Calculated properties

clean GaAs(110) surface with an adsorbed Mn_6 cluster, minimum-energy piled-up or vertical arrangement
functional: r2SCAN+rVV10
shortest Mn-Mn bond length in the cluster: 2.61 angstrom
minimum distance to surface As atoms: 2.44 angstrom
Bader net charge on the supported cluster (positive = electron-deficient): 2.79 e
Hirshfeld net spin population N↑ − N↓ of the cluster: 9.7 μB
adhesion energy relative to the free cluster frozen in its supported geometry (positive = bound): 9.74 eV